Calculated properties

We ran optB86b-vdW on neutral hydrogen at an interstitial site (Hᵢ) in rocksalt ZrN (32 atoms per supercell) and found that its density of states within about 0.4 eV of the Fermi level is 0.315 states/eV per atom.

We ran BLYP on trigonal Ti₂ZrN₃ (P-3m1) (remark: doubtful: it includes the strain energy of another functional's geometry) and found that its formation energy is -1.86 eV/atom.

We ran MACE-MPA-0 (machine-learned potential) on rhombohedral InAl₃Sb₃N (R3m) and found that its shear modulus (Hill average) is 16.93 GPa, its Young's modulus (Hill average) is 46.64 GPa, its highest zone-centre vibration of the computed cell is 493.6 cm⁻¹ and its energy of mixing from In4Sb3N and Al4Sb3N in the P-43m structure is -2.077 meV/atom.

We ran PBE+D3(BJ) on a sheet of monoclinic SnNbSeS₃ (Pm) (layer count 1) and found that its work function is 5.49 eV.

When antimony at the hafnium position (SbHf) in CdI2-type HfS₂ ((0001)-oriented, in-plane biaxial strain of +3%, 1 of 9 sites doped) is calculated with r2SCAN+rVV10, the theoretical widest gap near the Fermi level is 1.214 eV and the theoretical gap between filled and empty levels is 0.000 eV. As measured, undoped HfS2 (P-3m1) has a band gap of 1.9 eV.

We ran HSE06@PBE on triclinic Mg₃HgS₂Se₂ (P1) and found that its theoretical band gap is 2.36 eV.

We ran rev-vdW-DF2 on a sheet of trigonal Ge₂SbBiS₅ (P3m1) (2-layer) and found that its mean distance to the nearest neighbour is 2.710 Å, its height between the outermost atoms is 28.38 Å and its mean spacing of the layers is 15.53 Å.

When a neutral H interstitial in HfZrSi2O8 (I-4m2) (36-atom cell) is calculated with AM05, the net spin moment of the cell is 1 μB and the largest spin moment on one atom is 0.414 μB.

We ran MACE-MPA-0 (machine-learned potential) on a tetragonal Ta₃Hf₂C₅(110) slab (I4/mmm) (film thickness 6.8 Å) and found that its surface energy is 1.95 J/m2.

When a neutral selenium-on-tellurium antisite defect (SeTe) (site 2 of 3) in trigonal MoWSeTe₃ (P3m1) (24-atom supercell, referenced to the pure elements) is calculated with rev-vdW-DF2, the formation energy is -0.65 eV.

When the (110) surface of Heusler VMn2Al (Fm-3m) (6.2 Å film) is calculated with DFT-LDA (remark: doubtful: it includes the strain energy of another functional's geometry), the surface energy is 3.13 J/m2.

We ran DFT (PBE) on Sn3SiC4 (P-43m) and found that its mean electron effective mass is 2.27 m_e.